Calculated properties

## zincblende gallium arsenide in F-43m, selenium-vacancy pair (SeAs–VGa)
HSE06 hybrid DFT results
remark: another spin is within 0.1 eV
total magnetization for charge state q = 0: 2 μB

## cubic indium(III) oxide, molybdenum-oxygen pair (Mo_{In}–O_{i})
HSE06 hybrid DFT results
total magnetization for charge state q = +3: 0 μB
total magnetization for charge state q = +1: 0 μB
total magnetization for charge state q = 0: 1 μB

## zincblende indium phosphide, carbon-carbon pair (CP–CP)
HSE06 hybrid DFT results
total magnetization for charge state q = +2: 0 μB
total magnetization for charge state q = -2: 0 μB

## wurtzite AlN in P63mc, Li on Al's site next to Sc on Al's site
HSE06 hybrid DFT results
remark: another spin is within 0.1 eV
total magnetization for charge state q = +1: 3 μB